Task: estimate the SevenNet-0 (machine-learned potential) result for Ru<sub>2</sub>SrBaO<sub>6</sub> (P3m1).
Answer: lowest zone-center optical phonon frequency (negative if imaginary) -120.5 cm^-1

Q: What does r2SCAN+rVV10 give for K3ScH2F4 (C2/m)?
A: The formation energy from the elements is -2.5 eV atom⁻¹.